First-principles data

With DFT-HSE06, we obtain for HfZrPt4Ni2 (I4/mmm) a longitudinal wave speed c<sub>L</sub> in a polycrystal of 4.843 km s⁻¹, a polycrystalline transverse sound velocity of 2.644 km s⁻¹ and a Debye characteristic temperature from elastic data of 355.6 K.
Calculations on W3Cr (Pm-3n) with PET-OMAD-S (machine-learned potential) yield a longitudinal wave speed c<sub>L</sub> in a polycrystal of 5.296 km s⁻¹, a polycrystalline transverse sound velocity of 2.847 km s⁻¹ and a Debye characteristic temperature from elastic data of 385.0 K.
Calculations on Cs<sub>2</sub>Rb<sub>6</sub>TeSe<sub>3</sub> (Fmm2) with DFT-PBEsol yield a longitudinal wave speed c<sub>L</sub> in a polycrystal of 2.518 km s⁻¹, a polycrystalline transverse sound velocity of 1.308 km s⁻¹ and a Debye characteristic temperature from elastic data of 122.2 K.
Calculations on Ba<sub>2</sub>LaAsO<sub>6</sub> (Fm-3m) with PET-OMat-S (machine-learned potential) yield a longitudinal wave speed c<sub>L</sub> in a polycrystal of 5.679 km s⁻¹, a polycrystalline transverse sound velocity of 3.060 km s⁻¹ and a Debye characteristic temperature from elastic data of 409.5 K.
Calculations on VCoSi (F-43m) with PET-OMat-S (machine-learned potential) yield a longitudinal wave speed c<sub>L</sub> in a polycrystal of 7.436 km s⁻¹, a polycrystalline transverse sound velocity of 4.082 km s⁻¹ and a Debye characteristic temperature from elastic data of 572.2 K.
With DFT-r2SCAN, we obtain for Sc<sub>7</sub>Ti (P-6m2) a longitudinal wave speed c<sub>L</sub> in a polycrystal of 5.639 km s⁻¹, a polycrystalline transverse sound velocity of 3.100 km s⁻¹ and a Debye characteristic temperature from elastic data of 357.7 K.
With DFT-r2SCAN, we obtain for Mg6Ga3Si2Ge (C2) a longitudinal wave speed c<sub>L</sub> in a polycrystal of 5.740 km s⁻¹, a polycrystalline transverse sound velocity of 3.364 km s⁻¹ and a Debye characteristic temperature from elastic data of 413.7 K.
Calculations on Zn<sub>3</sub>CdSSe<sub>2</sub>Te (P1) with DFT-r2SCAN yield a longitudinal wave speed c<sub>L</sub> in a polycrystal of 4.200 km s⁻¹, a polycrystalline transverse sound velocity of 2.178 km s⁻¹ and a Debye characteristic temperature from elastic data of 249.3 K.
Calculations on Ba2Sr2SSe3 (Pmmm) with DFT-PBEsol yield a longitudinal wave speed c<sub>L</sub> in a polycrystal of 4.104 km s⁻¹, a polycrystalline transverse sound velocity of 2.365 km s⁻¹ and a Debye characteristic temperature from elastic data of 246.9 K.
Calculations on CsRbAlGaS<sub>4</sub> (C2) with DFT-PBEsol yield a longitudinal wave speed c<sub>L</sub> in a polycrystal of 2.924 km s⁻¹, a polycrystalline transverse sound velocity of 1.596 km s⁻¹ and a Debye characteristic temperature from elastic data of 172.3 K.
With DFT-PBEsol, we obtain for FeNiZn<sub>2</sub> (P4/mmm) a longitudinal wave speed c<sub>L</sub> in a polycrystal of 5.444 km s⁻¹, a polycrystalline transverse sound velocity of 2.853 km s⁻¹ and a Debye characteristic temperature from elastic data of 417.6 K.
With MACE-MPA-0 (machine-learned potential), we obtain for Cs<sub>2</sub>SrCaBr<sub>6</sub> (Fm-3m) a longitudinal wave speed c<sub>L</sub> in a polycrystal of 2.950 km s⁻¹, a polycrystalline transverse sound velocity of 1.596 km s⁻¹ and a Debye characteristic temperature from elastic data of 154.0 K.
With PET-OMat-S (machine-learned potential), we obtain for Pt6AgSb (Fm-3m) a longitudinal wave speed c<sub>L</sub> in a polycrystal of 3.668 km s⁻¹, a polycrystalline transverse sound velocity of 1.438 km s⁻¹ and a Debye characteristic temperature from elastic data of 191.0 K.
With DFT-PBEsol, we obtain for Rb<sub>2</sub>TeBrCl<sub>5</sub> (Cm) a longitudinal wave speed c<sub>L</sub> in a polycrystal of 2.171 km s⁻¹, a polycrystalline transverse sound velocity of 1.079 km s⁻¹ and a Debye characteristic temperature from elastic data of 115.0 K.
With DFT-PBEsol, we obtain for Y<sub>2</sub>Rh<sub>4</sub>Al<sub>3</sub>Ga (Amm2) a longitudinal wave speed c<sub>L</sub> in a polycrystal of 5.149 km s⁻¹, a polycrystalline transverse sound velocity of 2.530 km s⁻¹ and a Debye characteristic temperature from elastic data of 326.1 K.
Calculations on Pd<sub>3</sub>RuSi<sub>8</sub> (Pm-3m) with SevenNet-0 (machine-learned potential) yield a longitudinal wave speed c<sub>L</sub> in a polycrystal of 5.056 km s⁻¹, a polycrystalline transverse sound velocity of 1.362 km s⁻¹ and a Debye characteristic temperature from elastic data of 183.6 K.
With PET-OMAD-S (machine-learned potential), we obtain for ScPdSn (F-43m) a longitudinal wave speed c<sub>L</sub> in a polycrystal of 4.139 km s⁻¹, a polycrystalline transverse sound velocity of 1.529 km s⁻¹ and a Debye characteristic temperature from elastic data of 187.1 K.
Calculations on Rb2ZnF6 (Fm-3m) with PET-MAD-S 1.6 (machine-learned potential) yield a longitudinal wave speed c<sub>L</sub> in a polycrystal of 2.842 km s⁻¹, a polycrystalline transverse sound velocity of 1.536 km s⁻¹ and a Debye characteristic temperature from elastic data of 199.6 K.
With DFT-PBEsol, we obtain for CsRbLi<sub>3</sub>I<sub>5</sub> (Cm) a longitudinal wave speed c<sub>L</sub> in a polycrystal of 2.260 km s⁻¹, a polycrystalline transverse sound velocity of 1.238 km s⁻¹ and a Debye characteristic temperature from elastic data of 124.2 K.
With PET-OMat-S (machine-learned potential), we obtain for ZrPtCoAl (F-43m) (remark: not the ground state) a longitudinal wave speed c<sub>L</sub> in a polycrystal of 4.640 km s⁻¹, a polycrystalline transverse sound velocity of 2.075 km s⁻¹ and a Debye characteristic temperature from elastic data of 277.6 K.
Calculations on Ca<sub>3</sub>PbF<sub>8</sub> (Pm-3m) with DFT-PBEsol yield a longitudinal wave speed c<sub>L</sub> in a polycrystal of 5.304 km s⁻¹, a polycrystalline transverse sound velocity of 2.751 km s⁻¹ and a Debye characteristic temperature from elastic data of 377.9 K.
With DFT-PBEsol, we obtain for HfTi3C2 (Pm) a longitudinal wave speed c<sub>L</sub> in a polycrystal of 5.957 km s⁻¹, a polycrystalline transverse sound velocity of 3.380 km s⁻¹ and a Debye characteristic temperature from elastic data of 468.0 K.
With DFT-PBEsol, we obtain for YZr3Co6Al2 (R3m) a longitudinal wave speed c<sub>L</sub> in a polycrystal of 5.774 km s⁻¹, a polycrystalline transverse sound velocity of 2.987 km s⁻¹ and a Debye characteristic temperature from elastic data of 410.6 K.
With DFT-PBEsol, we obtain for aluminium niobate (Cmmm) a longitudinal wave speed c<sub>L</sub> in a polycrystal of 8.761 km s⁻¹, a polycrystalline transverse sound velocity of 4.904 km s⁻¹ and a Debye characteristic temperature from elastic data of 746.6 K.